[PBEsol+U] EuZnSi in P6_3/mmc, No. 194: net magnetic moment μ = 2.4 μB per atom
[r2SCAN] Zr2CoIr3In2 in C222, +3% biaxial strain in the (010) plane: net magnetic moment μ = 0.2 μB per atom
[HSE03] CaFe2S4 in I4/m: net magnetic moment μ = 0.0 μB per atom
[ωB97X] InFeB2O6 in R-3, No. 148, +2% uniaxial strain along [11-20] (remark: not the ground state): net magnetic moment μ = 0.5 μB per atom
[PBEsol] Ba2CoO3 in Immm, No. 71: net magnetic moment μ = 0.2 μB per atom
[PBEsol] B19 TiAu in Pmma, -3% biaxial strain in the (100) plane: net magnetic moment μ = 0.1 μB per atom
[HSE06] CuMg2As2O8 in P-1, No. 2: net magnetic moment μ = 0.1 μB per atom
[BLYP] Ti2Co3Al in P4/mmm, No. 123: net magnetic moment μ = 0.2 μB per atom